Calculated properties

- LiZnI7 [P1]: r2SCAN, of the electrons alone, at long wavelengths refractive index anisotropy (Δn) 1.004